Computed values

Calculations on Al<sub>3</sub>Sc<sub>3</sub>YN<sub>7</sub> (space group R3m, #160) (+3.6% (0001) biaxial strain) with GGA-PBEsol yield a theoretical min. direct gap of 1.556 eV. With r²SCAN, we obtain for CuAl2-type dimolybdenum boride (-1% (001) biaxial strain) a unit-cell parameter a of 5.490 Å, a c lattice constant of 4.798 Å, a D<sub>calc</sub> of 9.312 g/cc, an average nearest-neighbour interatomic distance of 2.365 Å, a shortest Mo nearest-neighbour distance of 2.365 Å and a maximum distance from Mo to its first-shell neighbors of 3.037 Å. Measurements on unstrained Mo2B (CuAl2 type (C16), I4/mcm) find a = 5.54, c = 4.74 Å. Measurements on unstrained Mo2B (I4/mcm) find a density of 9.3 g/cm³. With GGA-PBEsol, we obtain for ZnAgCoTa (space group P4mm, #99) (at 8 GPa) an atomic volume of 13.6 Å^3/atom. With PET-OMat-S (machine-learned potential), we obtain for MoZrHf<sub>2</sub>O<sub>8</sub> (space group Pmm2, #25) an atomic volume of 11.0 Å^3/atom. Calculations on Ni<sub>2</sub>CsF<sub>6</sub> (space group Fd-3m, #227) with r²SCAN yield a net magnetic moment μ of 0.33 Bohr magnetons per atom. Calculations on Al<sub>4</sub>Cu<sub>3</sub>Ni (space group P4/mmm, #123) with PET-OMat-S (machine-learned potential) yield a bulk elastic modulus of 127 GPa. With GGA-PBEsol, we obtain for rock-salt zirconium nitride (-1.5% (001) biaxial strain) (remark: without LO-TO splitting) a highest phonon wavenumber at q = 0 (without LO–TO splitting) of 544 1/cm. With PBE0@PBE, we obtain for HgMgS<sub>2</sub> (space group R3m, #160) a theoretical band gap E<sub>g</sub> of 2.38 eV. Calculations on NiAs-type chromium monotelluride (space group P6<sub>3</sub>/mmc, #194) with r²SCAN yield a net magnetic moment μ of 1.94 Bohr magnetons per atom. Experimentally, it has a saturation moment per atom of 1.25 μB (0 K). Calculations on TiSnHfN<sub>3</sub> (space group P3m1, #156) with GGA-PBE yield a D<sub>calc</sub> of 7.865 g/cc, an average nearest-neighbour interatomic distance of 2.205 Å, a unit-cell parameter a of 3.166 Å, a c lattice constant of 9.412 Å and an average nearest-neighbor distance at the 6-coordinate Sn site of 2.962 Å. Calculations on Bi<sub>2</sub>CoK<sub>4</sub> (space group C222<sub>1</sub>, #20) with GGA-PBE yield a maximum local spin moment of 1.930 μB. Calculations on HgCd<sub>4</sub>Te<sub>5</sub> (space group Imm2, #44) with SevenNet-l3i5 (machine-learned potential) yield an atomic volume of 36.5 Å^3/atom. Calculations on cubic lanthanum aluminate (+1.5% equibiaxial strain in (001), other strain components zero) with GW (G0W0@PBE) yield a theoretical band gap E<sub>g</sub> of 4.55 eV. Measurements on unstrained LaAlO3 (perovskite, R-3c) find a band gap of 5.6 eV. Calculations on NiReP (space group F-43m, #216) with GGA-PBEsol (remark: doubtful: differences from other cells or methods may come from unequal k-meshes, smearings or other settings; without LO-TO splitting) yield a highest phonon wavenumber at q = 0 (without LO–TO splitting) of 247 1/cm. Calculations on HfZrN<sub>2</sub> (space group P4/mmm, #123) with MACE-MPA-0 (machine-learned potential) yield an atomic volume of 11.9 Å^3/atom. With GGA-PBEsol, we obtain for Pd<sub>3</sub>TeO<sub>6</sub> (space group R3, #146) an atomic volume of 12.2 Å^3/atom. With SevenNet-l3i5 (machine-learned potential), we obtain for Ti<sub>2</sub>N<sub>2</sub>O (space group Cmc2<sub>1</sub>, #36) (-1.5% (010) biaxial strain) an atomic volume of 16.7 Å^3/atom. With GGA-PBE, we obtain for CoY<sub>6</sub>Br<sub>10</sub> (space group P-1, #2) (under uniaxial strain of -3% in the [100] direction, other dimensions fixed) (remark: doubtful: the gap is so narrow that the bands may be crossed or inverted) a theoretical band gap E<sub>g</sub> of 0.07 eV. With GGA-PBEsol, we obtain for Al2NP (space group P3m1) (remark: doubtful: the k-mesh, or the interpolation on it, may be too coarse; without LO-TO splitting) a highest phonon wavenumber at q = 0 (without LO–TO splitting) of 640 1/cm. Calculations on Sn<sub>3</sub>HfO<sub>6</sub> (space group P4/mmm, #123) (at 2 GPa) with LDA yield a theoretical min. direct gap of 1.785 eV. With RPBE, we obtain for Hf3Ru3BiAsP (space group P-6) (at 10 GPa) a mean density of states in a window of roughly ±0.2 eV centred on E<sub>F</sub> of 0.431 states/eV per atom. Calculations on Ca<sub>3</sub>GeO (space group Pm-3m, #221) (same cell size and shape as Ca<sub>3</sub>PbO) with revPBE+D3(BJ) (remark: without LO-TO splitting) yield a highest phonon wavenumber at q = 0 (without LO–TO splitting) of 297 1/cm. Calculations on Pd<sub>3</sub>FeMn<sub>2</sub> (space group Pmmm, #47) with GGA-PBE (remark: not the ground state) yield a net magnetic moment μ of 1.95 Bohr magnetons per atom. Calculations on HfZrO<sub>4</sub> (HZO) (space group Pc, #7) (+0.5% (010) biaxial strain) with GGA-PBEsol yield an atomic volume of 11.6 Å^3/atom.